| Compound | Symmetry | Case | Method | Remark | Result |
|---|---|---|---|---|---|
| Al1 Ba1 Pd1 Si2(100) | I$\bar{4}$m2, #119 | 8.6 Å thick film | PBEsol | - | near-Fermi-level density of states (DOS, window half-width ≈ 0.2 eV) 0.411 states/eV per atom |
| Si | #11 | neutral silicon vacancy (V<sub>Si</sub>) (site 3 of 9), relative to the pure elements, supercell of 36 atoms | PET-OMat-S (machine-learned potential) | doubtful: the cell, or its vacuum, may be too small for this result | formation energy E<sub>f</sub> 2.88 eV |
| Cd<sub>2</sub>HgZn<sub>2</sub>Se<sub>5</sub>(11-20) | #160 | 8.3 Å thin film | LDA | - | electron affinity 4.51 eV |
| LaIrGa<sub>3</sub>(100) | #107 | 8.6 Å thin film | r2SCAN | doubtful | near-Fermi-level density of states (DOS, window half-width ≈ 0.2 eV) 0.498 states/eV per atom |